First-principles data

| Formula | Symmetry | Case | Theory | Remark | Bulk modulus K [GPa] | experimental value |
|---|---|---|---|---|---|---|
| tetragonal TiSeS | P-4m2, tetragonal | - | r²SCAN+D3(BJ) | - | 24 | - |
| tetragonal HfRh2Cu | P4/mmm, tetragonal | - | DFT (PBEsol) | - | 218 | - |
| tetragonal K2CdSiSe4 | I-42m, tetragonal | - | PET-MAD-S 1.6 (machine-learned potential) | doubtful: the cell is unstable against strain in DFT | 29 | - |
| cubic SrS | Pm-3m, cubic | P = 4.5 GPa | AFQMC | - | 78 | SrS (Fm-3m) at ambient pressure: bulk modulus = 58 GPa |